Calculated properties

| compound | space group | case | theory | theoretical band gap [eV] |
|---|---|---|---|---|
| BaSrHfS4 | Cmmm | - | rev-vdW-DF2 | 0.75 |
| cubic antiperovskite Ba3SnO | - | +1.5% biaxial strain in the (001) plane | SCAN+rVV10 | 0.00 |
| MoReS4 | P-3m1 | at 1.5 GPa | LDA | 0.00 |
| C2H4O2SSe | Pc | at 6 GPa | LDA | 2.60 |